{"compound": "a-InGaZnO₄ model prepared by cooling at 270 K/ps", "system": "O atom (of a hydroxyl; neighbours Zn at 1.97 Å (which has 4 O), Zn at 2.06 Å (4 O), Ga at 2.10 Å (5 O); H at 0.984 Å; 0.98 Å from the defect) at interstitial H (charge +1; as a hydroxyl; nearest metals Zn at 2.3 Å, Zn at 2.5 Å, Ga at 2.7 Å, Ga at 3.0 Å and In at 3.0 Å), convolved with a 1 eV broadening function, energies calibrated on the observed peak of ZnO", "method": "LAK with a full core hole on r2SCAN geometries", "remark": "not checked against measurements; a learned potential made the glass", "peak cross-section of the O K-edge absorption (1st of 2 peaks) [Mb]": 1.36, "peak cross-section of the O K-edge absorption (2nd of 2 peaks) [Mb]": 1.00}